the reactant complex of the gas-phase ligand exchange Si(CH3)2(OCH3)2 + Al(CH3)3 → Si(CH3)3(OCH3) + Al(CH3O)(CH3)2 (singlet) was studied in PW6B95-D3(BJ)//ωB97X-D3(BJ) (remark: not checked against measurements), where its enthalpy at 298 K relative to the separated reactants equals -82.7 kJ/mol.

Within r²SCAN-D4//ωB97X-D3(BJ) (ωB97X-V for some structures), the encounter complex of ReCl5 and (CH3)3CNH2 in the gas-phase protolysis yielding Re((CH3)3CNH)Cl4 and HCl (triplet spin state) (remark: not checked against measurements; strong spin-orbit coupling is left out) is found to have an enthalpy at 298 K relative to the separated reactants of -127.5 kJ/mol.

the reactant complex of the gas-phase ligand exchange Ni(tmeda)Cl2 + AlI3 → Ni(tmeda)ClI + AlClI2 (triplet; tmeda: tetramethylethylenediamine) was studied in r²SCAN-D4//ωB97X-D3(BJ) (remark: not checked against measurements), where its enthalpy at 298 K relative to the separated reactants equals -119.4 kJ/mol.

an intermediate of the gas-phase ligand exchange Sc(Me-amd)Cp2 + SiH3N(CH3)2 → Sc(N(CH3)2)Cp2 + SiH3N(C(CH3)(NCH3))(CH3) (singlet, with both the old and the new bonds; Me-amd: N,N'-dimethylacetamidinate) was studied in PW6B95-D3(BJ)//ωB97X-D3(BJ) (remark: not checked against measurements), where its enthalpy at 298 K relative to the separated reactants equals 14.1 kJ/mol.